Calculated properties

pristine β-Si₃N₄(0001), surface N atom (bonded to 3 Si, and to Hf of the adsorbate; 1.7 Å below the adsorbate-free surface's top heavy atom; one of 6 alike) beside the adsorbed product of the step HfCl3* → HfCl2* + Cl* (earlier: HfCl4 dissociates at its bond to Cl), adsorbed at an areal density of 0.67/nm² | r²SCAN+rVV10 (remark: the surface is metastable, as it has a lower form; the product may have lower forms) | shortest bond length N-Si 1.75 Å | longest bond length N-Si 1.82 Å | bond length N-Hf (to the adsorbate) 2.43 Å
amorphous In-Ga-Zn oxide (In:Ga:Zn = 1:3:2), O atom (neighbours Zn at 1.95 Å (which has 4 O), Zn at 2.02 Å (3 O), In at 2.08 Å (6 O), Zn at 2.09 Å (5 O); 2.64 Å from the defect) at an O vacancy holding two H (charge 0; as two H on metals; the missing O was bonded to 1 Ga and 3 Zn; nearest metals Ga at 1.8 Å, Zn at 2.0 Å, Zn at 2.2 Å, Zn at 2.2 Å and Ga at 3.0 Å) | LAK on r²SCAN geometries (remark: such values missed their lab check; a learned potential made the glass) | quadrupole coupling C_Q of ¹⁷O 2.56 MHz | field-gradient asymmetry η 0.70
gas-phase dissociative electron attachment e⁻ + SiF3(hfac) → SiF2(hfac)⁻ + F, hfac: hexafluoroacetylacetonato | B2GP-PLYP-D3(BJ)//ωB97X-D3(BJ) (remark: not checked against measurements) | thermochemical threshold energy at 0 K 2.24 eV
H₂Se adsorbed on hydroxylated m-ZrO₂(-111), 4.5 bridging OH nm⁻², coverage 0.75 × 10¹⁴ cm⁻², molecular state | ωB97M-V//r²SCAN+rVV10 (remark: not checked against measurements; at best metastable, as a reacted form is lower in r2SCAN+rVV10) | adsorption energy (negative if bound) -0.67 eV
Zr⁺ production in the gas phase through e⁻ + ZrH → Zr⁺ + H + 2e⁻ | ωB97M-V//ωB97X-D3(BJ) (remark: not checked against measurements; a ground state's spin is unsure; an atom's spin-orbit lowering may be too small) | thermochemical threshold energy at 0 K 9.06 eV
(0001) face of alpha-quartz SiO₂ bearing 9.7 geminal silanols per square nanometer, etch step (*O)SiF3 + COF2(g) → *OCOF + SiF4(g) (COF2 breaking the last Si-O back bond; once the site has reacted with 1 HF), 1.44 nm² surface cell | transition-state theory on HSE06-D3(BJ)//r²SCAN+rVV10 with a ωB97M-V cluster correction (remark: r2SCAN+rVV10 missed its lab check on barriers) | log10 of the rate of crossing the barrier in s⁻¹ (from the gas at 1 Torr, per free site, 25 °C) -47.7 | log10 of the rate of crossing the barrier in s⁻¹ (from the gas at 1 Torr, per free site, 250 °C) -27.7 | log10 of the rate of crossing the barrier in s⁻¹ (from the gas at 1 Torr, per free site, 600 °C) -16.8 | log10 of the rate constant of crossing the barrier in s⁻¹ (from the adsorbed state, 25 °C) -39.8 | log10 of the rate constant of crossing the barrier in s⁻¹ (from the adsorbed state, 250 °C) -18.5
amorphous InGaO_x (In/Ga = 3/1), Ga atom (bonded to 5 O at 1.84 to 2.07 Å), pristine, quenched model 2 | LAK on r²SCAN geometries (remark: such values missed their lab check; a learned potential made the glass) | quadrupole coupling C_Q of ⁷¹Ga -15.5 MHz
low-density amorphous InGaZnO₄ (5.24 g/cm³), H atom (neighbours Ga at 1.59 Å (which has 3 O), Zn at 1.89 Å (3 O); nearest O at 2.68 and 2.70 Å) at an O vacancy holding two H (charge 0; as two H on metals; the missing O was bonded to 2 Ga and 2 Zn; nearest metals Ga at 1.8 Å, Zn at 2.1 Å, Ga at 2.7 Å, Zn at 2.7 Å and Zn at 3.6 Å) | r2SCAN meta-GGA (remark: such values missed their lab check, which had only other elements; a learned potential made the glass; includes a lasting rearrangement of the glass) | quadrupole coupling C_Q of ²H 0.072 MHz | field-gradient asymmetry η 0.25
gaseous SiH2FBr, name: bromofluorosilane | ωB97X-D3(BJ) | Hirshfeld charge on the Si atom 0.41 e | Hirshfeld charge on each H atom -0.06 e | Hirshfeld charge on the F atom -0.20 e | Hirshfeld charge on the Br atom -0.09 e
InGaZnO₄ (space group R3m) doped with 1.4×10²¹ cm⁻³ Nb on 11.1% of the Zn sites, host crystal with unmixed Ga and Zn layers at its undoped r2SCAN lattice constants, regularly spaced neutral dopants, without spin-orbit effects | TASK on r²SCAN geometries (remark: the same calculation in HSE06 missed its lab check; the Fermi level is uncertain) | Fermi level above the valence band edge 4.072 eV | rise of the absorption edge 1.410 eV
RuSi (Pm-3m), randomly placed Si vacancies, 6.1 per 100 lattice sites, or 12% of the Si sites, atoms at rest, averaged over directions | PBEsol + Kubo-Greenwood (remark: not checked against measurements) | residual resistivity 34.6 μΩ cm | residual resistivity per defect concentration 5.6 μΩ cm per % of sites
monoclinic P21/c Hf₀.₅Zr₀.₅O₂ doped with 3.12% Ti on the cation sites, no applied stress, one SQS realization with cell contents Zr₁₆Hf₁₅TiO₆₄ | GGA-PBEsol (remark: not checked against measurements) | shortest edge of the pseudocubic cell 5.103 Å | middle edge of the pseudocubic cell 5.186 Å | longest edge of the pseudocubic cell 5.277 Å
amorphous mixed oxide of indium, gallium and zinc in the atomic proportions 2:1:2, Zn atom (bonded to 4 O; 3.69 Å from the defect) at interstitial H (charge -1; as H on metal; nearest metals In at 1.9 Å, In at 2.0 Å, Zn at 3.1 Å, Zn at 3.3 Å and Zn at 3.5 Å) | HSE06 on r²SCAN geometries (remark: such values missed their lab check; a learned potential made the glass; usually not the lowest form at this charge; includes a lasting rearrangement of the glass) | quadrupole coupling C_Q of ⁶⁷Zn 35.0 MHz
the reaction Al(CH3)3* → Al(CH3)2* + CH3* on Al-terminated θ-CuAl2(001) precovered with 6.8 CH3 per nm², 1.46 nm² cell | optB88-vdW//rev-vdW-DF2 (remark: this method puts whole depositions too far uphill; the surface itself rearranges; the layer rearranges into a higher form than its reference, and a lower one may exist) | reaction energy (each species adsorbed separately) 0.73 eV
Mg in place of Ga paired with O in place of N at the 180° domain wall on (21-30) in wurtzite GaN, an IDB* with a kink every 2½ cells, whose step moves those kinks, charge 0, defect at (0.333, 0.667, 0) and (-0.333, 0.333, 0) of the non-polar parent's cell, one defect per 87 Å² of wall | r²SCAN+rVV10 | shortest bond of Mg (at its best place at the wall) 2.00 Å | Bader charge of Mg (at its best place at the wall) 1.70 e | shortest bond of O (at its best place at the wall) 1.92 Å | Bader charge of O (at its best place at the wall) -1.42 e | shortest bond of Mg (in its preferred domain) 2.01 Å | Bader charge of Mg (in its preferred domain) 1.70 e
antimony-doped Si₃Ge (P-4m2) with [Sb_Ge] = 1.5×10²¹ cm⁻³ (12.5% of that sublattice), non-SOC calculation, ordered alloy host at its undoped r2SCAN lattice constants, periodic neutral impurity array | TASK on r²SCAN geometries (remark: the same calculation in HSE06 missed its lab check; the sampled k-points may miss some valleys) | Fermi level above the valence band edge 1.284 eV | optical effective mass of the electrons 0.446 m_e | unscreened plasma energy 2.16 eV